Calculated properties

| compound | symmetry | system | method | remark | result |
|---|---|---|---|---|---|
| wurtzite gallium(III) nitride | No. 186 | Ga-site In paired with a Ga-site vacancy (InGa–VGa), in the q = -3 charge state | DFT (r2SCAN) | - | Bader atomic charge at a single N site (distance to defect centre: 1.4 Å) -1.54 e; Bader atomic charge at a single N site (distance to defect centre: 2.3 Å) -1.60 e; average partial charge from Bader analysis of 2 nitrogen atoms 2.6 Å away from the defect center -1.58 e; average partial charge from Bader analysis of 4 gallium atoms 2.8 Å away from the defect center 1.60 e; average partial charge from Bader analysis of 2 nitrogen atoms 3.3 Å away from the defect center -1.62 e; average partial charge from Bader analysis of 2 gallium atoms 3.5 Å away from the defect center 1.61 e |
| β-Si₃N₄ (101̄0) surface without adsorbates | - | surface N atom (bonded to 2 Si, and to In of the adsorbate; level with the adsorbate-free surface's top heavy atom; one of 2 alike) beside reacted InMe3 (split into CH3In (on N) and 2 × CH3 (on Si)), coverage = 0.76/nm2 | r2SCAN on r2SCAN+rVV10 geometries | other products may be lower | Bader atomic charge q(N) in the electronic ground state -2.09 e; q_Bader(N) with the core hole (hole charge included) -1.61 e |
| clean AlN(101̄0) surface | - | surface N atom (bonded to 3 Al, and to B of the adsorbate; 0.1 Å below the adsorbate-free surface's top heavy atom) beside intact adsorbed BF3, coverage = 1.08/nm2 | r2SCAN on r2SCAN+rVV10 geometries | at best metastable, as a reacted form is lower; a bond of the surface opens | Bader atomic charge q(N) in the electronic ground state -2.37 e; q_Bader(N) with the core hole (hole charge included) -1.76 e |